wurtzite-phase ZnO(0001) hydroxylated to a coverage of 5.6 bridge-bonded OH per nm², reaction [C4H9S]* + Ru(EtCp)2 → EtCp* + [C4H9S]Ru(EtCp) (Ru(EtCp)2 = bis(ethylcyclopentadienyl)ruthenium) at a full inhibitor layer of butanethiol (bound by BuSH + OH* → C4H9S* + H2O; 5.5 per nm²), less one molecule per cell,, 1.44 nm² surface unit cell, gas-phase pressure of 10 Pa / transition-state theory on optB88-vdW//r2SCAN+rVV10 (remark: not checked against measurements; from a constrained structure, not a true saddle; the final products' energy is unknown; the polar slab has an unscreened field; with estimated vibrations) / log10(net TOF / s⁻¹) at 150 °C, without competing reactions: -57.9 / log10(net TOF / s⁻¹) at 250 °C, without competing reactions: -47.1 / log10(net TOF / s⁻¹) at 350 °C, without competing reactions: -39.8